Simulation summary

We ran DFT-PBEsol on Ga incorporated on the Sn sublattice in cubic ZrNi₄Sn (space group F4̄3m) (substituted fraction x = 1/4) and found that its density of states within about 0.4 eV of the Fermi energy is 0.865 states/eV per atom. When Cl incorporated on the S sublattice in Zr₂CS MAX phase (space group P6₃/mmc) (substituted fraction x = 1/8) is calculated with DFT-r2SCAN, the density of states within about 0.4 eV of the Fermi energy is 0.251 states/eV per atom. When Ga substituting for Si (site 3 of 3) in Si5CGe4 (space group I-4m2) (10% Ga) is calculated with DFT-PBEsol (remark: doubtful), the density of states within about 0.4 eV of the Fermi energy is 0.157 states/eV per atom. We ran DFT-PBE on tetragonal LaFeSi (space group P4/nmm) and found that its density of states within about 0.4 eV of the Fermi energy is 0.816 states/eV per atom. When δ-MoN (space group P63mc) is calculated with DFT-PBEsol, the density of states within about 0.4 eV of the Fermi energy is 0.403 states/eV per atom. We ran DFT-PBE on Ag substituting for Re in Re2C (space group P63/mmc) (25% Ag) and found that its density of states within about 0.4 eV of the Fermi energy is 0.532 states/eV per atom. We ran DFT-r2SCAN on Mo substituting for Ta (site 3 of 3) in TaNbN2 (space group P3m1) (16.7% Mo) and found that its density of states within about 0.4 eV of the Fermi energy is 0.226 states/eV per atom. We ran DFT-PBEsol on Ta incorporated on the Nb sublattice in β-Nb₂N (substituted fraction x = 1/18) and found that its density of states within about 0.4 eV of the Fermi energy is 0.414 states/eV per atom. When monoclinic CuAlSiSe₄ (space group C2) is calculated with AM05 (remark: doubtful), the density of states within about 0.4 eV of the Fermi energy is 0.289 states/eV per atom. When Bi incorporated on the Cu sublattice in tetragonal CaCuO₂ (space group P4/mmm) (substituted fraction x = 1/8) is calculated with r2SCAN+SOC, the density of states within about 0.4 eV of the Fermi energy is 0.159 states/eV per atom. When monoclinic Nb₃CoNi₇ (space group Cm) is calculated with DFT-PBEsol, the density of states within about 0.4 eV of the Fermi energy is 0.686 states/eV per atom. When trigonal PtSeTe (space group P3m1) is calculated with DFT (LDA) (remark: doubtful), the density of states within about 0.4 eV of the Fermi energy is 0.331 states/eV per atom. We ran DFT-PBE on BaPbNb2O6 (space group P4/mmm) and found that its density of states within about 0.4 eV of the Fermi energy is 0.297 states/eV per atom. We ran optB88-vdW on Sb substituting for Se (site 1 of 6) in Pt2SSe3 (space group P3m1) (1 in 18) (remark: doubtful: the average over energy may be far from the value at the Fermi level itself, and can even change the other way) and found that its density of states within about 0.4 eV of the Fermi energy is 0.223 states/eV per atom. When Cr substituting for Fe in Fe2CoZn (space group P4/mmm) (25% Cr) is calculated with DFT-r2SCAN, the density of states within about 0.4 eV of the Fermi energy is 0.706 states/eV per atom, the spin polarization near EF is -24.91 %, the total spin magnetic moment of the cell is 14.48 Bohr magnetons and the max. atomic spin moment ms is 2.910 Bohr magnetons. We ran DFT-PBEsol on B20 NiSi (space group P2₁3) and found that its density of states within about 0.4 eV of the Fermi energy is 0.358 states/eV per atom.